Calculated properties

CaCu11Si (calcium copper silicide) (P-1), neutral Si_Cu center (next to 8 Cu and 2 Si), 26-atom simulation cell, with respect to the elemental phases
functional: GGA-PBEsol
E_form: -0.05 eV

Au7In6Sb2 (gold indium antimonide) (P-3m1), neutral V_Au center (site 2 of 4), 45-atom simulation cell, with respect to the elemental phases
functional: MACE-MPA-0 (machine-learned potential)
E_form: 0.30 eV

Ti2Cl3I3 (Amm2), neutral Cl_I center (site 1 of 2), 32-atom simulation cell, with respect to the elemental phases
functional: rVV10
E_form: -0.84 eV

MgLaRu intermetallic (P31m), neutral H_i center, 27-atom simulation cell, with respect to the elemental phases
functional: BEEF-vdW
remark: doubtful: it includes the strain energy of another functional's geometry
E_form: -0.25 eV